Computed values

compound, case, theory, remark, result
H interstitial in amorphous In-Zn-O (In:Zn = 1:5), "150-atom supercell, sample 6, E_F at the CBM, referenced to ½H2", HSE06 (relaxed in HSE06), "a learned potential made the glass; the activation energy is too high, to judge by measurements", "combined formation (lowest) and long-range migration energy, E_f + E_b, in the +1 charge state 0.00 eV"
amorphous In-Zn-O with In:Zn = 1:2, "O atom (bonded to 1 In and 3 Zn at 1.95 to 2.14 Å), quenched sample no. 7, free of defects", LAK on r2SCAN geometries, such values missed their lab check; a learned potential made the glass, C_Q(¹⁷O) 2.24 MHz
wurtzite gallium(III) nitride, "B-In pair (BGa–InGa), charge +1, C1 symmetry, local vibrational mode: the 8th highest of 9, in a phonon gap", r2SCAN meta-GGA, "its lab check passed, but had no case like this", harm. freq. 419 1/cm; ω_harm (defect B: ¹¹B → ¹⁰B) 423 1/cm
H loss from BH2N(C(CH3)(NCH3))(CH3)* to give BHN(C(CH3)(NCH3))(CH3)* + H* on the Ru(10-11) facet, -, harmonic transition-state theory on r2SCAN+rVV10//rev-vdW-DF2, "the same calculation in rev-vdW-DF2 missed its lab check on barriers; a lower, chelated state may have been missed", log10 k_f(200 °C) in s⁻¹ 12.2; log10 k_f(300 °C) in s⁻¹ 12.4; log10 k_f(400 °C) in s⁻¹ 12.5
additional Au atom in organosilicate glass (SiCOH) with a 25% fraction of CH2 bridging groups, E_F = E_CBM − E_g/2, PBEsol on r2SCAN geometries, not checked against measurements; the glass is a bond-switching model; no lower charge was tried, minimum-energy charge state q -1 e
interphase-boundary diffusion of Co along coincidence-matched Ru(0001)/Ti-terminated TiN(111), "periodic interface cell with 16:13 surface cells, 13.9° between the lattices, TiN strain 0.3% × 0.3%", DFT (PBEsol), the same calculation in r2SCAN missed its lab check; an idealized interface, "activation energy for diffusion along [2-1-10] (including any defect formation energy) 4.42 eV; activation energy for diffusion along [01-10] (including any defect formation energy) 4.42 eV; activation energy in the easiest direction minus the bulk value -0.78 eV; segregation-corrected activation energy difference, Q_gb + E_seg − Q_bulk (easiest direction) -1.20 eV"
RuAl(110) with 1.0 F per nm² on its terrace, "etch step *RuF + *F → RuF2(g) (the Ru is an adatom, and takes F from the terrace), 1.00 nm² cell", rev-vdW-DF2//r2SCAN+rVV10, not checked against measurements; its electronic state is in doubt; r2SCAN+rVV10's magnetism here may be an artefact; the product is barely a minimum, reverse barrier from the adsorbed products 0.01 eV
cubic BN (F-43m) with S on 3.12% of the N sites (2.7×10²¹ cm⁻³), "periodic array of neutral dopants, at the undoped r2SCAN lattice, no spin-orbit coupling", TASK on r2SCAN geometries, not checked against measurements, E_F − E_C 0.748 eV